WC gives RbKZn2As2 (P-3m1) (on the lattice of RbKZn2P2) a calculated band gap Eg of 0.49 eV.
HISS predicts that ordered BaMg1.5Cd0.5Ge2 (C222) has a calculated band gap Eg of 0.00 eV.